Relaxed structures from a DFT study of Si2H6 adsorbed on Ni/Si-terminated NiSi(111) precovered with 2.6 PF3 per nm²

They can include metastable forms and reference structures, such as a clean host or a free molecule. Learned potentials proposed many of the starting structures, and made any amorphous part.

A slab (F9H6Ni42P3Si50), relaxed in rev-vdW-DF2 with the first 51 atoms held:
110
Lattice="12.2077 0 0 -3.6401 9.4845 0 0 0 27.5" pbc="T T F"
Si 10.925 0.632 6
Si 5.643 3.794 6
Si 0.36 6.955 6
Ni 10.224 2.833 6.214
Ni 4.942 5.995 6.214
Ni -0.341 9.156 6.214
Si 5.426 0.475 6.349
Si 0.144 3.637 6.349
Si 7.069 6.798 6.349
Si 1.746 1.488 6.425
Si 8.671 4.65 6.425
Si 3.389 7.811 6.425
Ni 3.874 2.291 6.56
Ni -1.409 5.453 6.56
Ni 5.516 8.614 6.56
Si 8.455 1.331 6.774
Si 3.172 4.492 6.774
Si -2.11 7.654 6.774
Ni 6.365 2.25 7.511
Ni 1.083 5.412 7.511
Ni 8.008 8.573 7.511
Ni -0.119 1.743 7.78
Ni 6.806 4.905 7.78
Ni 1.523 8.066 7.78
Si 9.998 2.662 8.517
Si 4.716 5.824 8.517
Si -0.567 8.985 8.517
Ni 2.372 1.702 8.731
Ni 9.297 4.863 8.731
Ni 4.015 8.025 8.731
Si 6.102 0.357 8.942
Si 4.499 2.505 8.866
Si 0.82 3.518 8.942
Si -0.783 5.667 8.866
Si 7.745 6.68 8.942
Si 6.142 8.828 8.866
Ni 8.229 1.16 9.077
Ni 2.947 4.321 9.077
Ni -2.336 7.483 9.077
Si 0.603 0.2 9.291
Si 7.528 3.361 9.291
Si 2.246 6.522 9.291
Ni 10.721 1.119 10.028
Ni 5.438 4.28 10.028
Ni 0.156 7.441 10.028
Ni 4.236 0.612 10.296
Ni -1.046 3.773 10.296
Ni 5.879 6.934 10.296
Si 2.147 1.531 11.033
Si 9.072 4.692 11.033
Si 3.789 7.854 11.033
Ni 6.727 0.564 11.219
Ni 1.449 3.728 11.198
Ni 8.345 6.895 11.263
Si 8.863 1.386 11.405
Si 5.183 2.378 11.436
Si 3.588 4.537 11.396
Si -0.105 5.538 11.439
Si -1.704 7.676 11.393
Si 6.801 8.722 11.393
Ni 0.38 0.002 11.56
Ni 7.314 3.165 11.562
Ni 2.026 6.339 11.562
Si 6.601 5.378 11.848
Si -0.292 2.24 11.871
Si 1.347 8.554 11.866
Ni 9.762 3.131 12.639
Ni 4.494 6.315 12.562
Ni -0.754 9.467 12.551
Ni 3.289 2.64 12.782
Ni -1.996 5.769 12.805
Ni 4.937 8.987 12.786
Si 6.585 0.361 13.598
Ni 5.761 2.595 13.645
Si 1.327 3.548 13.57
Si 8.218 6.615 13.629
Ni 7.412 8.799 13.61
Ni 0.454 5.716 13.659
Si 7.862 3.504 13.905
Si 2.58 6.414 13.902
Si -2.682 9.45 13.864
Si 9.663 1.143 13.964
Si 4.146 4.414 14.008
Si -1.079 7.548 13.963
Si 4.197 1.063 14.147
Ni -0.369 1.921 14.222
Si -1.091 4.191 14.226
Ni 6.353 5.186 14.203
Si 5.72 7.414 14.18
Ni 1.126 8.279 14.22
H 6.84 4.789 15.628
H 5.03 7.455 15.739
P 8.361 1.992 15.768
P 0.118 1.882 16.283
Si 5.754 6.006 16.268
P 1.128 8.234 16.325
F 8.484 0.614 16.63
F 1.629 1.562 16.649
F 6.987 2.338 16.56
F 9.342 2.853 16.695
F 0.657 6.907 17.04
H 2.713 5.339 17.118
H 6.779 6.734 17.081
F 2.495 8.419 17.096
F 11.65 0.827 17.24
F -0.017 3.159 17.204
H 4.257 3.446 17.196
F 0.266 9.245 17.183
Si 4.079 4.896 17.502
H 4.31 5.158 18.954

A slab (F9H6Ni42P3Si50), relaxed in rev-vdW-DF2 with the first 51 atoms held:
110
Lattice="12.2077 0 0 -3.6401 9.4845 0 0 0 27.5" pbc="T T F"
Si 10.925 0.632 6
Si 5.643 3.794 6
Si 0.36 6.955 6
Ni 10.224 2.833 6.214
Ni 4.942 5.995 6.214
Ni -0.341 9.156 6.214
Si 5.426 0.475 6.349
Si 0.144 3.637 6.349
Si 7.069 6.798 6.349
Si 1.746 1.488 6.425
Si 8.671 4.65 6.425
Si 3.389 7.811 6.425
Ni 3.874 2.291 6.56
Ni -1.409 5.453 6.56
Ni 5.516 8.614 6.56
Si 8.455 1.331 6.774
Si 3.172 4.492 6.774
Si -2.11 7.654 6.774
Ni 6.365 2.25 7.511
Ni 1.083 5.412 7.511
Ni 8.008 8.573 7.511
Ni -0.119 1.743 7.78
Ni 6.806 4.905 7.78
Ni 1.523 8.066 7.78
Si 9.998 2.662 8.517
Si 4.716 5.824 8.517
Si -0.567 8.985 8.517
Ni 2.372 1.702 8.731
Ni 9.297 4.863 8.731
Ni 4.015 8.025 8.731
Si 6.102 0.357 8.942
Si 4.499 2.505 8.866
Si 0.82 3.518 8.942
Si -0.783 5.667 8.866
Si 7.745 6.68 8.942
Si 6.142 8.828 8.866
Ni 8.229 1.16 9.077
Ni 2.947 4.321 9.077
Ni -2.336 7.483 9.077
Si 0.603 0.2 9.291
Si 7.528 3.361 9.291
Si 2.246 6.522 9.291
Ni 10.721 1.119 10.028
Ni 5.438 4.28 10.028
Ni 0.156 7.441 10.028
Ni 4.236 0.612 10.296
Ni -1.046 3.773 10.296
Ni 5.879 6.934 10.296
Si 2.147 1.531 11.033
Si 9.072 4.692 11.033
Si 3.789 7.854 11.033
Ni 6.718 0.559 11.218
Ni 1.437 3.722 11.228
Ni 8.367 6.884 11.21
Si 8.863 1.369 11.392
Si 5.162 2.38 11.436
Si 3.583 4.538 11.398
Si -0.115 5.541 11.437
Si -1.698 7.693 11.392
Si 6.807 8.702 11.438
Ni 7.304 3.162 11.559
Ni 2.025 6.326 11.56
Ni -3.257 9.483 11.563
Si -0.315 2.22 11.867
Si 6.609 5.383 11.863
Si 1.32 8.542 11.859
Ni 9.793 3.155 12.569
Ni 4.509 6.324 12.572
Ni -0.775 9.48 12.581
Ni 3.272 2.654 12.797
Ni -2.01 5.801 12.798
Ni 4.909 8.966 12.801
Si 6.547 0.348 13.595
Ni 5.719 2.557 13.645
Si 1.286 3.506 13.619
Ni 0.445 5.718 13.65
Si 8.207 6.686 13.577
Ni 7.359 8.874 13.651
Si 0.923 0.051 13.893
Si 7.846 3.195 13.885
Si 2.57 6.401 13.898
Si 9.452 1.25 13.971
Si 4.191 4.421 13.997
Si -1.113 7.565 13.976
Si 4.133 1.088 14.234
Ni -0.528 1.938 14.224
Si -1.116 4.214 14.201
Ni 6.43 5.109 14.219
Si 5.785 7.379 14.219
Ni 1.102 8.277 14.204
P -0.455 1.739 16.327
P 6.829 5.072 16.292
P 1.097 8.386 16.311
H 1.58 4.228 16.583
H 3.613 2.908 16.708
F 8.344 5.203 16.737
F 10.983 0.528 16.986
F 0.946 1.474 17.017
F 2.23 9.218 17.034
F 6.474 3.776 17.119
F 1.254 7.047 17.137
F -0.141 8.963 17.111
H 3.668 5.298 17.158
F -0.963 2.871 17.309
Si 2.864 4.049 17.329
F 6.244 6.142 17.3
Si 2.471 3.658 19.609
H 1.679 2.409 19.8
H 1.716 4.809 20.187
H 3.773 3.525 20.326

A slab (F9H6Ni42P3Si50), relaxed in rev-vdW-DF2 with the first 51 atoms held:
110
Lattice="12.2077 0 0 -3.6401 9.4845 0 0 0 27.5" pbc="T T F"
Si 10.925 0.632 6
Si 5.643 3.794 6
Si 0.36 6.955 6
Ni 10.224 2.833 6.214
Ni 4.942 5.995 6.214
Ni -0.341 9.156 6.214
Si 5.426 0.475 6.349
Si 0.144 3.637 6.349
Si 7.069 6.798 6.349
Si 1.746 1.488 6.425
Si 8.671 4.65 6.425
Si 3.389 7.811 6.425
Ni 3.874 2.291 6.56
Ni -1.409 5.453 6.56
Ni 5.516 8.614 6.56
Si 8.455 1.331 6.774
Si 3.172 4.492 6.774
Si -2.11 7.654 6.774
Ni 6.365 2.25 7.511
Ni 1.083 5.412 7.511
Ni 8.008 8.573 7.511
Ni -0.119 1.743 7.78
Ni 6.806 4.905 7.78
Ni 1.523 8.066 7.78
Si 9.998 2.662 8.517
Si 4.716 5.824 8.517
Si -0.567 8.985 8.517
Ni 2.372 1.702 8.731
Ni 9.297 4.863 8.731
Ni 4.015 8.025 8.731
Si 6.102 0.357 8.942
Si 4.499 2.505 8.866
Si 0.82 3.518 8.942
Si -0.783 5.667 8.866
Si 7.745 6.68 8.942
Si 6.142 8.828 8.866
Ni 8.229 1.16 9.077
Ni 2.947 4.321 9.077
Ni -2.336 7.483 9.077
Si 0.603 0.2 9.291
Si 7.528 3.361 9.291
Si 2.246 6.522 9.291
Ni 10.721 1.119 10.028
Ni 5.438 4.28 10.028
Ni 0.156 7.441 10.028
Ni 4.236 0.612 10.296
Ni -1.046 3.773 10.296
Ni 5.879 6.934 10.296
Si 2.147 1.531 11.033
Si 9.072 4.692 11.033
Si 3.789 7.854 11.033
Ni 1.438 3.712 11.232
Ni 6.699 0.579 11.275
Ni 8.357 6.888 11.257
Si 8.858 1.36 11.385
Si 5.151 2.399 11.415
Si 3.579 4.526 11.411
Si -1.697 7.674 11.412
Si 6.816 8.71 11.408
Si -0.106 5.534 11.461
Ni 0.386 0.004 11.571
Ni 7.304 3.153 11.558
Ni 2.028 6.32 11.579
Si 1.335 8.529 11.78
Si -0.315 2.222 11.863
Si 6.61 5.375 11.859
Ni -0.798 9.461 12.537
Ni 9.796 3.138 12.572
Ni 4.501 6.307 12.593
Ni 3.283 2.622 12.817
Ni -1.99 5.792 12.811
Ni 4.937 8.937 12.78
Ni 5.745 2.471 13.627
Si 1.284 3.489 13.613
Si 8.245 6.625 13.638
Ni 7.4 8.824 13.625
Si 6.571 0.224 13.665
Ni 0.457 5.705 13.696
Si 0.96 0.045 13.915
Si 9.478 1.2 13.934
Si 7.856 3.175 13.87
Si 4.19 4.375 13.975
Si 2.585 6.388 13.954
Ni 1.142 8.186 13.994
Si 4.189 0.92 14.118
Si -1.056 7.569 14.055
Ni -0.531 1.902 14.203
Si -1.122 4.204 14.226
Ni 6.418 5.057 14.216
Si 5.83 7.331 14.154
H 4.771 7.611 15.776
P 3.609 1.296 16.346
P -0.713 1.937 16.3
P 6.574 4.957 16.306
H 7.471 0.188 16.646
F 3.224 2.733 16.854
F 10.182 2.467 17.015
F 6.895 3.565 16.986
F 7.677 5.819 17.044
Si 4.125 8.259 17.032
F 2.555 0.436 17.132
F 11.595 0.563 17.082
F 0.332 2.749 17.172
H 1.004 7.605 17.194
F 4.86 1.046 17.263
F 5.355 5.337 17.257
H 2.385 5.605 17.341
Si 2.256 7.03 17.762
H 5.241 8.245 18.026
H 2.205 7.104 19.255

A slab (F9H6Ni42P3Si50), relaxed in rev-vdW-DF2 with the first 51 atoms held:
110
Lattice="12.2077 0 0 -3.6401 9.4845 0 0 0 27.5" pbc="T T F"
Si 10.925 0.632 6
Si 5.643 3.794 6
Si 0.36 6.955 6
Ni 10.224 2.833 6.214
Ni 4.942 5.995 6.214
Ni -0.341 9.156 6.214
Si 5.426 0.475 6.349
Si 0.144 3.637 6.349
Si 7.069 6.798 6.349
Si 1.746 1.488 6.425
Si 8.671 4.65 6.425
Si 3.389 7.811 6.425
Ni 3.874 2.291 6.56
Ni -1.409 5.453 6.56
Ni 5.516 8.614 6.56
Si 8.455 1.331 6.774
Si 3.172 4.492 6.774
Si -2.11 7.654 6.774
Ni 6.365 2.25 7.511
Ni 1.083 5.412 7.511
Ni 8.008 8.573 7.511
Ni -0.119 1.743 7.78
Ni 6.806 4.905 7.78
Ni 1.523 8.066 7.78
Si 9.998 2.662 8.517
Si 4.716 5.824 8.517
Si -0.567 8.985 8.517
Ni 2.372 1.702 8.731
Ni 9.297 4.863 8.731
Ni 4.015 8.025 8.731
Si 6.102 0.357 8.942
Si 4.499 2.505 8.866
Si 0.82 3.518 8.942
Si -0.783 5.667 8.866
Si 7.745 6.68 8.942
Si 6.142 8.828 8.866
Ni 8.229 1.16 9.077
Ni 2.947 4.321 9.077
Ni -2.336 7.483 9.077
Si 0.603 0.2 9.291
Si 7.528 3.361 9.291
Si 2.246 6.522 9.291
Ni 10.721 1.119 10.028
Ni 5.438 4.28 10.028
Ni 0.156 7.441 10.028
Ni 4.236 0.612 10.296
Ni -1.046 3.773 10.296
Ni 5.879 6.934 10.296
Si 2.147 1.531 11.033
Si 9.072 4.692 11.033
Si 3.789 7.854 11.033
Ni 6.714 0.565 11.23
Ni 1.436 3.721 11.226
Ni 8.365 6.881 11.208
Si 8.862 1.373 11.383
Si 5.162 2.39 11.43
Si 3.582 4.535 11.398
Si -0.121 5.54 11.444
Si -1.699 7.697 11.395
Si 6.813 8.696 11.444
Ni 0.381 -0.001 11.561
Ni 7.309 3.163 11.564
Ni 2.024 6.322 11.564
Si -0.32 2.22 11.858
Si 6.606 5.384 11.858
Si 1.32 8.54 11.862
Ni 9.795 3.158 12.572
Ni 4.517 6.323 12.581
Ni -0.792 9.482 12.588
Ni 3.269 2.65 12.806
Ni -2.021 5.813 12.791
Ni 4.916 8.958 12.784
Si 6.583 0.339 13.608
Ni 5.738 2.55 13.645
Si 1.256 3.504 13.608
Si 8.188 6.694 13.577
Ni 0.431 5.712 13.655
Ni 7.351 8.887 13.664
Si 0.907 0.084 13.907
Si 7.864 3.239 13.898
Si 2.569 6.364 13.889
Si 9.447 1.246 13.95
Si 4.19 4.409 13.982
Si -1.124 7.567 13.991
Si 4.183 1.037 14.156
Ni -0.55 1.957 14.197
Ni 6.409 5.113 14.201
Ni 1.118 8.257 14.22
Si -1.177 4.261 14.26
Si 5.763 7.41 14.271
H 2.675 1.508 16.282
P -0.643 2.075 16.301
P 6.588 5.217 16.302
P 1.285 8.147 16.313
H 3.169 3.803 16.859
F 7.693 6.163 16.921
F 10.203 2.376 17.049
F 1.529 6.736 16.98
F 2.456 8.932 17.029
F -0.236 0.795 17.139
F 0.255 3.124 17.079
F 6.975 3.901 17.09
H 4.85 2.082 17.163
F 5.382 5.655 17.23
Si 3.391 2.385 17.281
F 0.106 8.605 17.269
Si 2.674 1.957 19.477
H 1.221 2.241 19.641
H 2.944 0.531 19.817
H 3.453 2.834 20.4

A slab (F9H6Ni42P3Si50), relaxed in rev-vdW-DF2 with the first 51 atoms held:
110
Lattice="12.2077 0 0 -3.6401 9.4845 0 0 0 27.5" pbc="T T F"
Si 10.925 0.632 6
Si 5.643 3.794 6
Si 0.36 6.955 6
Ni 10.224 2.833 6.214
Ni 4.942 5.995 6.214
Ni -0.341 9.156 6.214
Si 5.426 0.475 6.349
Si 0.144 3.637 6.349
Si 7.069 6.798 6.349
Si 1.746 1.488 6.425
Si 8.671 4.65 6.425
Si 3.389 7.811 6.425
Ni 3.874 2.291 6.56
Ni -1.409 5.453 6.56
Ni 5.516 8.614 6.56
Si 8.455 1.331 6.774
Si 3.172 4.492 6.774
Si -2.11 7.654 6.774
Ni 6.365 2.25 7.511
Ni 1.083 5.412 7.511
Ni 8.008 8.573 7.511
Ni -0.119 1.743 7.78
Ni 6.806 4.905 7.78
Ni 1.523 8.066 7.78
Si 9.998 2.662 8.517
Si 4.716 5.824 8.517
Si -0.567 8.985 8.517
Ni 2.372 1.702 8.731
Ni 9.297 4.863 8.731
Ni 4.015 8.025 8.731
Si 6.102 0.357 8.942
Si 4.499 2.505 8.866
Si 0.82 3.518 8.942
Si -0.783 5.667 8.866
Si 7.745 6.68 8.942
Si 6.142 8.828 8.866
Ni 8.229 1.16 9.077
Ni 2.947 4.321 9.077
Ni -2.336 7.483 9.077
Si 0.603 0.2 9.291
Si 7.528 3.361 9.291
Si 2.246 6.522 9.291
Ni 10.721 1.119 10.028
Ni 5.438 4.28 10.028
Ni 0.156 7.441 10.028
Ni 4.236 0.612 10.296
Ni -1.046 3.773 10.296
Ni 5.879 6.934 10.296
Si 2.147 1.531 11.033
Si 9.072 4.692 11.033
Si 3.789 7.854 11.033
Ni 6.727 0.555 11.197
Ni 8.361 6.871 11.209
Ni 1.399 3.734 11.287
Si 8.868 1.368 11.372
Si 5.178 2.369 11.449
Si 3.554 4.511 11.366
Si -0.126 5.572 11.428
Si -1.708 7.701 11.395
Ni 7.314 3.161 11.566
Ni 2.03 6.337 11.595
Si 6.805 8.673 11.56
Ni -3.279 9.469 11.581
Si -0.338 2.197 11.835
Si 6.622 5.382 11.857
Si 1.322 8.549 11.853
Ni 4.546 6.28 12.471
Ni 2.869 0.004 12.579
Ni 9.751 3.181 12.595
Ni 3.272 2.621 12.788
Ni -2.034 5.846 12.805
Ni 4.904 8.972 12.818
Si 6.521 0.373 13.552
Ni 0.513 5.704 13.64
Si 8.119 6.703 13.576
Ni 5.701 2.581 13.67
Si 1.279 3.451 13.656
Si 0.944 0.172 13.873
Si 9.325 1.311 13.911
Si 7.796 3.356 13.908
Si 4.162 4.414 13.932
Ni 7.316 8.905 13.912
Si 2.669 6.398 13.996
Si -1.112 7.579 13.968
Ni -0.604 1.982 14.147
Si -1.109 4.249 14.109
Ni 6.331 5.225 14.194
Ni 1.094 8.274 14.184
Si 4.131 1.082 14.292
Si 4.952 7.403 14.483
H 7.147 8.472 15.432
H -0.71 2.227 15.713
Si 11.07 0.571 15.97
P 6.283 5.312 16.299
P 1.346 8.273 16.278
P -1.471 4.585 16.397
H 9.758 0.813 16.667
F -1.835 6.04 16.854
F 2.556 9.074 16.904
F 1.587 6.894 17.019
H 1.777 1.101 17.087
F 6.815 4.028 17.062
F 4.956 5.473 17.144
F 7.168 6.378 17.076
F 9.704 3.777 17.262
F -0.18 4.349 17.25
F 0.218 8.802 17.256
Si 0.592 0.32 17.551
H -2.686 8.375 17.764
H 0.099 0.903 18.837

A slab (F9H6Ni42P3Si50), relaxed in rev-vdW-DF2 with the first 51 atoms held:
110
Lattice="12.2077 0 0 -3.6401 9.4845 0 0 0 27.5" pbc="T T F"
Si 10.925 0.632 6
Si 5.643 3.794 6
Si 0.36 6.955 6
Ni 10.224 2.833 6.214
Ni 4.942 5.995 6.214
Ni -0.341 9.156 6.214
Si 5.426 0.475 6.349
Si 0.144 3.637 6.349
Si 7.069 6.798 6.349
Si 1.746 1.488 6.425
Si 8.671 4.65 6.425
Si 3.389 7.811 6.425
Ni 3.874 2.291 6.56
Ni -1.409 5.453 6.56
Ni 5.516 8.614 6.56
Si 8.455 1.331 6.774
Si 3.172 4.492 6.774
Si -2.11 7.654 6.774
Ni 6.365 2.25 7.511
Ni 1.083 5.412 7.511
Ni 8.008 8.573 7.511
Ni -0.119 1.743 7.78
Ni 6.806 4.905 7.78
Ni 1.523 8.066 7.78
Si 9.998 2.662 8.517
Si 4.716 5.824 8.517
Si -0.567 8.985 8.517
Ni 2.372 1.702 8.731
Ni 9.297 4.863 8.731
Ni 4.015 8.025 8.731
Si 6.102 0.357 8.942
Si 4.499 2.505 8.866
Si 0.82 3.518 8.942
Si -0.783 5.667 8.866
Si 7.745 6.68 8.942
Si 6.142 8.828 8.866
Ni 8.229 1.16 9.077
Ni 2.947 4.321 9.077
Ni -2.336 7.483 9.077
Si 0.603 0.2 9.291
Si 7.528 3.361 9.291
Si 2.246 6.522 9.291
Ni 10.721 1.119 10.028
Ni 5.438 4.28 10.028
Ni 0.156 7.441 10.028
Ni 4.236 0.612 10.296
Ni -1.046 3.773 10.296
Ni 5.879 6.934 10.296
Si 2.147 1.531 11.033
Si 9.072 4.692 11.033
Si 3.789 7.854 11.033
Ni 6.718 0.559 11.217
Ni 1.436 3.723 11.229
Ni 8.366 6.884 11.211
Si 8.863 1.37 11.392
Si 5.162 2.38 11.434
Si 3.582 4.538 11.396
Si -0.115 5.541 11.438
Si -1.698 7.693 11.393
Si 6.807 8.702 11.437
Ni 7.304 3.162 11.559
Ni 2.025 6.326 11.561
Ni -3.257 9.483 11.563
Si -0.316 2.22 11.867
Si 6.609 5.383 11.863
Si 1.32 8.542 11.859
Ni 9.792 3.155 12.569
Ni 4.508 6.324 12.572
Ni -0.774 9.48 12.581
Ni 3.272 2.654 12.792
Ni -2.01 5.801 12.8
Ni 4.909 8.965 12.801
Si 6.546 0.35 13.594
Ni 5.719 2.557 13.643
Si 1.288 3.505 13.62
Si 8.206 6.684 13.579
Ni 7.36 8.872 13.649
Ni 0.446 5.718 13.652
Si 0.923 0.051 13.895
Si 7.845 3.195 13.885
Si 2.57 6.404 13.901
Si 9.451 1.249 13.97
Si 4.189 4.419 13.994
Si -1.112 7.566 13.977
Si 4.129 1.092 14.236
Ni -0.529 1.937 14.224
Si -1.114 4.213 14.201
Ni 6.428 5.108 14.219
Si 5.785 7.379 14.218
Ni 1.102 8.28 14.204
P -0.474 1.73 16.326
P 6.821 5.067 16.292
P 1.102 8.405 16.311
H 3.557 2.927 16.524
F 8.336 5.174 16.744
H 1.533 4.248 16.756
F 10.975 0.505 16.972
F 0.923 1.483 17.031
F 2.222 9.262 17.024
F 6.442 3.775 17.119
F 1.286 7.075 17.145
F -0.143 8.965 17.111
H 3.681 5.271 17.17
F -1.011 2.85 17.306
Si 2.894 4.01 17.327
F 6.249 6.145 17.299
Si 2.807 3.387 19.587
H 2.054 2.11 19.749
H 4.197 3.201 20.098
H 2.138 4.456 20.385
